DFT results

A nitrogen-for-oxygen substitution in magnesium aluminate spinel [Fd3̄m] was studied in HSE (remark: a charge may not be stable; the host's gap may be too narrow; not checked against measurements), where its transition level above valence band (+2/+1) equals 1.36 eV, its transition level below conduction band (+2/+1) equals 5.82 eV, its transition level above valence band (+1/0) equals 1.56 eV and its transition level below conduction band (+1/0) equals 5.62 eV.

the aqueous conversion of [Ga(NO2)(H2O)5]²⁺ (octahedral, singlet, ligand bound by 1 O) to [Ga(NO2)(H2O)4]²⁺ (capped octahedral, singlet, ligand bound by 1 N and 2 O) (balanced by liquid water; ligand, in any protonation state: nitrite) was studied in PBE0-D3(BJ)/SMD//B3LYP-D4 with no outer waters (remark: not checked against measurements), where its standard Gibbs energy change at 25 °C equals 7.4 kJ/mol.

Ba₇Al₁₃ [P3̄m1] (r²SCAN geometry) was studied in r²SCAN, where its mean Fermi velocity equals 5.80 ×10⁵ m/s.

Within transition-state theory on r2SCAN+rVV10, the reaction O-H* + HfI4 → O-HfI3* + HI at a full inhibitor layer of butylphosphonic acid (bound by BuPO3H2 + OH* → PC4H10O3* + H2O; 3.3 per nm²) on a-HfO₂ (6.7 OH/nm²) (at a gas pressure of 10 Pa, in a 1.19 nm² simulation cell) (remark: not checked against measurements; from a constrained structure, not a true saddle; one patch of a glass that a learned potential made; the true top may be higher; with estimated vibrations) is found to have a log10 of the prefactor of the reaction from the adsorbed state in s⁻¹ (250 °C) of 12.0 and a log10 of the rate constant of the reaction from the adsorbed state in s⁻¹ (250 °C) of 1.6.